{"compound": "P4O8", "space_group": "C2/c", "method": "r²SCAN+D4", "net moment [μB per atom]": 0.00}
{"compound": "trigonal Mg2ScAlSe5", "space_group": "#156", "method": "PBEsol, on the structure from r²SCAN+rVV10, of the electrons alone", "refractive index in PBEsol": 2.665, "birefringence in PBEsol": 0.187}
{"compound": "MnIr3Si", "space_group": "P4/nmm", "method": "GGA-PBE", "net moment [μB per atom]": 0.00}
{"compound": "YAgO2", "space_group": "R-3m", "method": "r²SCANh", "energy of formation [eV per atom]": -2.50}
{"compound": "Bi3O4I", "space_group": "C2/c", "method": "HSE06", "theoretical least direct gap [eV]": 3.47}
{"compound": "triclinic Na7Sb6S13", "space_group": "#2", "method": "r²SCAN+rVV10", "volume [Å³ per atom]": 22.6}
{"compound": "monoclinic La2Zr3Si4", "space_group": "#14", "method": "r²SCAN", "density [g/cm³]": 5.63, "energy above competing phases [meV/atom]": 21, "cohesive energy [eV/atom]": 5.70, "states at Fermi level [per eV per atom]": 0.67}
{"compound": "TlMn3AlO8", "space_group": "R-3m", "method": "r²SCAN", "volume [Å³ per atom]": 14.5}